DFT results

- a shorted capacitor of tetragonal (P4mm) PbZr0.5Ti0.5O3 (001) between Cr(001) electrodes, 16 cation planes thick, ending in (Zr,Ti)O2 below and PbO above, ordered alloy, bcc Cr strained to fit the film, abrupt single-domain model, polarized toward the top interface: r2SCAN+rVV10 (remark: not checked against measurements; sensitive to spin) electric displacement at the centre of the film 83.6 μC cm⁻²